[HSE] ordered W0.25Mo0.75 (Immm, #71): formation energy from the elements = 0.00 eV per atom
[GGA-PBEsol] ordered InP0.5As0.5 (I-42d, #122): formation energy from the elements = -0.20 eV per atom
[PET-OMat-S (machine-learned potential)] Y-Pt-Al compound YPt5Al2 (I4/mmm, #139): formation energy from the elements = -1.08 eV per atom
[HSE] InBPAs (Pmm2): formation energy from the elements = 0.02 eV per atom
[r²SCAN] Zr3CuPtNiAl3 (P-6): formation energy from the elements = -0.78 eV per atom
[GGA-PBEsol] Zr-V-Al compound Zr2V3Al (R-3m, #166): formation energy from the elements = -0.11 eV per atom
[SevenNet-0+D3(BJ) (machine-learned potential)] SbOCl (P4/nmm, #129) (remark: doubtful: it relaxed to a cell whose proportions differ from the given one's by over 8%): formation energy from the elements = -1.32 eV per atom [experiment: SbOCl (P21/c): formation enthalpy -374 kJ/mol (single crystal, 298 K)]
[GGA-PBEsol] TaGaP (tantalum gallium phosphide) (P4/nmm, #129): formation energy from the elements = -0.52 eV per atom
[TM] TiTaInC (titanium tantalum indium carbide) (P63mc, #186): formation energy from the elements = -0.68 eV per atom
[HSE] MgAgF4 (P21/c): formation energy from the elements = -2.30 eV per atom
[r²SCAN] Al3GaS3Se3 (R3, #146): formation energy from the elements = -0.93 eV per atom
[GGA-PBEsol] KCoO2 (potassium cobalt oxide) (P4/nmm, #129) (remark: not the ground state): formation energy from the elements = -1.11 eV per atom